{"formula": "D019 Fe3Ga", "xc": "r2SCAN", "maximum on-site magnetic moment [μB]": 2.61, "volume magnetization μ_0M [T]": 1.77, "absolute value of the spin polarization at E_F [%]": 22, "min(E_non-FM) − E_FM [meV per magnetic atom]": 61, "expt.": "Fe3Ga (Fm-3m): ordered moment = 1.5 μB (for Fe, 298 K, site A)"}
{"formula": "Tl2HgSnSe4", "sg": "I-42m", "xc": "r2SCAN", "ρ [g cm⁻³]": 7.47, "decomposition energy ΔE_d (compound minus competing phases) [meV atom⁻¹]": -9, "cohesive energy of the solid [eV atom⁻¹]": 2.69, "expt.": "density = 7.7871 g/cm³ (tetragonal, X-ray density)"}
{"formula": "Sc11Cu4In9", "sg": "Cmmm", "xc": "r2SCAN", "shear elastic modulus [GPa]": 40, "modulus of elasticity in tension [GPa]": 103}
{"formula": "Co2Cu3", "sg": "R-3m", "xc": "r2SCAN", "maximum on-site magnetic moment [μB]": 1.94, "volume magnetization μ_0M [T]": 0.00, "absolute value of the spin polarization at E_F [%]": 0.00, "min(E_non-FM) − E_FM [meV per magnetic atom]": -13}